First-principles data

monoclinic Al<sub>3</sub>B<sub>5</sub>N<sub>5</sub>P<sub>3</sub> (Cm) | HSE06+D3(BJ) | calculated largest E<sub>g</sub> near the Fermi energy: 1.578 eV | calculated gap between the highest occupied and lowest unoccupied levels: 1.578 eV
tetragonal Rb<sub>2</sub>NbSeCl<sub>5</sub> (I4mm), tungsten replacing niobium, substitution level 1/4 | DFT-r2SCAN | net magnetic moment of the simulation cell (spin only): 0.999 Bohr magnetons | largest single-site spin moment (m<sub>max</sub>): 0.870 Bohr magnetons
monoclinic ScSb<sub>5</sub>Se<sub>3</sub>Te<sub>6</sub> (Cm) | rVV10 | harmonic mean of the directional hole effective masses: 0.233 m_e
rhombohedral Sc<sub>4</sub>Pd<sub>2</sub>AuIn(11-20) slab (R-3m), t<sub>film</sub> = 11.8 Å | SCAN+rVV10 | WF: 3.84 eV
CrB-type HfAl(110) slab (Cmcm), t<sub>film</sub> = 6.2 Å | PET-OMat-S (machine-learned potential) | surface energy σ: 1.93 J/m^2
monoclinic Li<sub>2</sub>NiCuO<sub>4</sub> (P2/m), cobalt replacing nickel, substitution level 1/4 | BLYP (remark: doubtful: it includes the strain energy of another functional's geometry) | substitutional energy: -0.55 eV
zircon-type YbVO<sub>4</sub>(100) slab, t<sub>film</sub> = 10.5 Å | DFT (LDA) | near-Fermi-level density of states (DOS, window half-width ≈ 0.2 eV): 1.789 states/eV per atom | spin polarization near the Fermi level: -99.38 % | largest single-site spin moment (m<sub>max</sub>): 0.821 Bohr magnetons
rhombohedral KBiSeTe(11-20) slab (R3m), t<sub>film</sub> = 8.7 Å | GAM | surface energy σ: 0.17 J/m^2
monoclinic MoPAs (C2/m) | DFT (LDA) | near-Fermi-level density of states (DOS, window half-width ≈ 0.4 eV): 0.329 states/eV per atom
rhombohedral Fe<sub>6</sub>Ga(0001) slab (R-3m), t<sub>film</sub> = 17.1 Å | r²SCAN+rVV10 | near-Fermi-level density of states (DOS, window half-width ≈ 0.2 eV): 0.509 states/eV per atom | largest single-site spin moment (m<sub>max</sub>): 3.221 Bohr magnetons
monoclinic Ba<sub>3</sub>LaS<sub>4</sub> (P2/c), neutral barium-site vacancy (site 2 of 3), cell size N<sub>atoms</sub> = 32 | TM | near-Fermi-level density of states (DOS, window half-width ≈ 0.4 eV): 0.238 states/eV per atom
Ga4Se3S (P-6m2), Cd substituting for Ga (site 2 of 4), 12.5% Cd | DFT (LDA) (remark: doubtful) | net magnetic moment of the simulation cell (spin only): 0.008 Bohr magnetons | largest single-site spin moment (m<sub>max</sub>): 0.002 Bohr magnetons
orthorhombic HRhS<sub>2</sub> (Pmn2<sub>1</sub>), sheet, 3-layer slab | TM | ionisation energy: 5.35 eV
InAl2As3 (Cmc21) | SCAN+rVV10 (remark: doubtful: it includes the strain energy of another functional's geometry) | E<sub>f</sub>: -0.48 eV/atom
tetragonal MnCoPd<sub>6</sub> (P4/mmm), neutral cobalt-site vacancy, cell size N<sub>atoms</sub> = 32 | DFT-HSE06 | largest single-site spin moment (m<sub>max</sub>): 4.435 Bohr magnetons
HfSb2 (I4/mcm), (101) surface, 11.3 Å film | DFT-HSE06 | WF: 4.37 eV
monoclinic Co<sub>5</sub>PtAl<sub>8</sub> (P2/m) | DFT-r2SCAN | E<sub>f</sub>: -0.52 eV/atom
TiNbO4, (110) film, about 7 Å thick ({100} on the underlying tetragonal axes), with S for the outermost O | TM | WF: 5.55 eV
tetragonal Cs<sub>2</sub>TaOCl<sub>5</sub> (I4mm), neutral native cesium interstitial, cell size N<sub>atoms</sub> = 36 | DFT-PBEsol | calculated largest E<sub>g</sub> near the Fermi energy: 2.967 eV | calculated gap between the highest occupied and lowest unoccupied levels: 0.000 eV
orthorhombic TiNbWRu (Pmmm), neutral titanium on the niobium site, cell size N<sub>atoms</sub> = 32 | DFT-PBEsol | near-Fermi-level density of states (DOS, window half-width ≈ 0.4 eV): 0.632 states/eV per atom
ordered PtS<sub>0.5</sub>Se<sub>1.5</sub>, neutral sulfur-site vacancy (site 1 of 2) in a sheet, cell size N<sub>atoms</sub> = 36 | DFT-HSE06 | calculated largest E<sub>g</sub> near the Fermi energy: 0.733 eV | calculated gap between the highest occupied and lowest unoccupied levels: 0.733 eV
Mg6SSe5 (C2/m) | GAM | mean atomic volume: 20.9 Å³ per atom
hexagonal GaAl<sub>2</sub>As<sub>3</sub> (P6<sub>3</sub>mc), phosphorus replacing arsenic (next to 4 Al), substitution level 1/24 | HISS | calculated largest E<sub>g</sub> near the Fermi energy: 2.145 eV | calculated gap between the highest occupied and lowest unoccupied levels: 2.145 eV
monoclinic In<sub>6</sub>AlP<sub>3</sub>As<sub>4</sub> (Cm), neutral phosphorus-site vacancy (site 2 of 3), cell size N<sub>atoms</sub> = 42 | DFT-PBEsol | near-Fermi-level density of states (DOS, window half-width ≈ 0.4 eV): 0.409 states/eV per atom
cubic Sc<sub>4</sub>C<sub>3</sub> (I-43d), bismuth replacing scandium, substitution level 1/16 | SCAN (remark: doubtful: it includes the strain energy of another functional's geometry) | substitutional energy: 4.48 eV
orthorhombic CaMgNi<sub>2</sub>In<sub>4</sub>(010) slab (Amm2), t<sub>film</sub> = 10.5 Å | DFT-PBEsol | surface energy σ: 1.11 J/m^2
tetragonal ordered FeGa<sub>0.2</sub>Al<sub>0.8</sub>(110) slab (P4/mmm), t<sub>film</sub> = 6.0 Å | DFT-r2SCAN (remark: doubtful) | WF: 4.48 eV
orthorhombic BaCdS<sub>2</sub>(001) slab (Pnma), t<sub>film</sub> = 20.7 Å | DFT-PBEsol | EA: 4.31 eV
Mn2Fe3Al4 (P-3m1) | DFT-PBEsol | E<sub>f</sub>: -0.22 eV/atom
hexagonal MgCuSb(10-10) slab (P6<sub>3</sub>mc), t<sub>film</sub> = 15.0 Å | MS0 | near-Fermi-level density of states (DOS, window half-width ≈ 0.2 eV): 0.186 states/eV per atom
tetragonal Ti<sub>10</sub>PtSb<sub>5</sub> (I422), neutral titanium on the antimony site (next to 10 Ti), cell size N<sub>atoms</sub> = 32 | DFT-r2SCAN | average outward displacement of the defect's nearest neighbors: -0.084 Å | largest displacement of a host atom: 0.224 Å
monoclinic Sb<sub>3</sub>As<sub>5</sub>Te<sub>6</sub> (Pm) | MACE-MPA-0 (machine-learned potential) | compression modulus: 35 GPa